Simulation summary

Pt3PdSi4 (space group Pm), neutral Pd-on-Si antisite (site 3 of 4), 32-atom cell, from the pure elements by r²SCAN (remark: doubtful) => E_form -0.04 eV
TiMo2PtS8 (space group P3m1), Vac_S⁰ defect (site 6 of 8), 36-atom cell, chemical potentials of the pure elements by GGA-PBE (remark: doubtful: it includes the strain energy of another functional's geometry) => E_form 2.91 eV
TaMoN2 (space group P-3m1), C_i⁰ defect, 32-atom cell, chemical potentials of the pure elements by PET-OMat-S (machine-learned potential) => E_form 3.93 eV
B4 MgO, Vac_O⁰ defect, 36-atom supercell at +2.25% equibiaxial strain parallel to (0001), O-rich growth conditions by GGA-PBE => E_form 6.15 eV